Computed values

[r2SCAN+U+rVV10] CaI12Mn5 in #12 (remark: the magnetic order is undecided): largest atomic magnetic moment = 4.64 μB, saturation magnetization = 0.09 T, energy by which FM order is favored over the best competing order = -1 meV per magnetic atom
[HSE06] cubic zirconium oxysulfide: heat of formation = -2.7 eV atom⁻¹
[r2SCAN] AsO2Tl(110) surface in #57 (remark: perhaps lowered by a distortion): surface energy γ = 0.2 J/m2
[r2SCAN] BMoNb in #63: volumetric mass density = 8.59 g/cc, E_hull (compound itself excluded from the hull) = 42 meV per atom, atomisation energy per atom = 6.62 eV atom⁻¹, DOS at E_F = 0.37 per eV per atom
[r2SCAN] B2 LaMg(211) surface in #221 (remark: perhaps lowered by a distortion): surface energy γ = 0.9 J/m2
[HSE06 with spin-orbit coupling where it matters, over all directions] BST50 in #123: m_e* = 0.70 m₀
[r2SCAN+rVV10] RhSr3Zn3 in #12: volumetric mass density = 5.01 g/cc, E_hull (compound itself excluded from the hull) = 17 meV per atom, atomisation energy per atom = 2.66 eV atom⁻¹, DOS at E_F = 0.61 per eV per atom
[r2SCAN] wadsleyite (magnesium orthosilicate) in #74, point defect P_i: partial atomic volume of a single added P atom = 32.3 Å^3, change in total magnetic moment of the cell on adding one P atom = 1 μB
[HSE06] BaMnO6Te in #149: theoretical E_g = 4.3 eV
[r2SCANh] O32Sn15Ti in #69: theoretical E_g = 3.1 eV
[r2SCAN+U] AlVW2O8 in P2/c: bulk modulus = 230 GPa
[r2SCAN+rVV10] Pb3O2Br2 in Pnma: volumetric mass density = 7.68 g/cc, E_hull (compound itself excluded from the hull) = -21 meV per atom, atomisation energy per atom = 3.83 eV atom⁻¹
[r2SCAN] zirconium dodecaboride in #225: shear modulus = 218 GPa, Young's modulus = 502 GPa
[r2SCAN] B9MgN in #166: heat of formation = -0.4 eV atom⁻¹
[HSE06] lanthanum oxysulfate in #15: theoretical E_g = 6.8 eV [expt.: band gap = 5.3 eV (monoclinic)]
[r2SCAN+rVV10] In2SSe(0001) surface in #156 (remark: from the mean of two unlike faces): EA (semi-local DFT) = 4.42 eV, semilocal IP = 5.06 eV